Calculated properties

monoclinic sodium copper fluoride (Na₂Cu₂F₅) (C2/m) / DFT-r2SCAN / formation energy: -2.17 eV/atom
rhombohedral sodium protactinium sulfide (Na₇PaS₆) (R3) / DFT-r2SCAN / nearest neighbours (Pa–S): 2.66 Å / nearest neighbours (Na–S): 2.70 Å
rhombohedral calcium indium zirconium oxide (CaIn₂ZrO₆) (R3) / DFT-r2SCAN / mean Bader charge (Ca): 1.60 e / mean Bader charge (In): 1.94 e / mean Bader charge (Zr): 2.66 e / mean Bader charge (O): -1.36 e
orthorhombic Ag-Zn-Ga compound AgZn₃Ga (Cmcm) / DFT-r2SCAN / electrons per atom (filled shells, Ag 4d): 9.8 / band centre from the Fermi level (filled shells, Ag 4d): -5.55 eV / electrons per atom (filled shells, Zn 3d): 10 / band centre from the Fermi level (filled shells, Zn 3d): -8.00 eV / electrons per atom (filled shells, Ga 4s): 1.5 / band centre from the Fermi level (filled shells, Ga 4s): -6.78 eV
tetragonal cobalt gallium germanide (Co₂GaGe) (P4/mmm) / DFT-r2SCAN / log moment slope with log volume: 1.13 / hydrostatic bulk modulus: 181 GPa
TiRhPdCu (F-43m) / DFT-r2SCAN / unscreened plasma energy of free electrons: 3.44 eV / lowest plasmon: 9.42 eV / sunlight absorbed by an opaque piece: 40 % / daylight through a 10 nm film: 16 % / mean interband ε2 from 800 to 2500 nm: 44
tetragonal Sr-Pd-Zn-In compound Sr₂Pd₄ZnIn₃ (P-4m2) / DFT-r2SCAN / nearest neighbours (Pd–In): 2.63 Å / nearest neighbours (Pd–Zn): 2.63 Å / nearest neighbours (Sr–Pd): 3.42 Å
orthorhombic BCCo₂Sc (Cmcm) / DFT-r2SCAN / permittivity at 633 nm (ε1): 0.31 / permittivity at 633 nm (ε2): 22
tetragonal Ni-Cu-Zn compound NiCuZn₅ (P4/mmm) / DFT-r2SCAN / quadrupole coupling size (Cu): 6.01 MHz / highest NQR line (Cu): 3.01 MHz
hexagonal zirconium beryllium germanide (ZrBeGe) (P6₃/mmc) / DFT-r2SCAN / plasma frequency: 2.42 eV / rms Fermi velocity: 5.33 ×10⁵ m/s / resistivity times mean free path: 48.4 ×10⁻¹⁶ Ω m² / lowest plasma frequency: 2.41 eV / highest plasma frequency: 2.42 eV / resistivity times mean free path along best axis: 47.0 ×10⁻¹⁶ Ω m²
Ni5CuGa3 (P63/mcm) / DFT-r2SCAN / nearest neighbours (Ni–Ga): 2.31 Å / nearest neighbours (Cu–Cu): 2.48 Å / nearest neighbours (Ni–Ni): 2.48 Å
TiV4Si3 (I4/mcm) / DFT-r2SCAN / quadrupole coupling size (V): 1.19 MHz / highest NQR line (V): 0.253 MHz
tetragonal La-Fe-Zn compound La₄FeZn₃ (P4/mmm) / DFT-r2SCAN / nearest neighbours (La–Fe): 3.18 Å / nearest neighbours (La–Zn): 3.24 Å
tetragonal Br₄Cl₂Cs₂Po (I4/mmm) / r2SCAN shifted to the HSE06 gap + SOC / refractive index at long wavelengths: 2.11 / electronic permittivity: 4.44 / refractive index at 589 nm: 2.33 / birefringence at long wavelengths: 0.157 / birefringence at 589 nm: 0.283 / onset of direct absorption at 1 per μm: 2.71 eV
LaAg2Al2 (P4/nmm) / DFT-r2SCAN / bulk modulus: 83 GPa
hexagonal barium iron oxide (BaFe₄O₇) (P6₃/m) / r2SCAN+U / bulk over shear modulus: 2.39 / longitudinal sound speed: 6.51 km/s / transverse sound speed: 3.37 km/s / mean sound speed: 3.78 km/s / Debye temperature: 474 K / minimum lattice thermal conductivity: 1.3 W/(m K)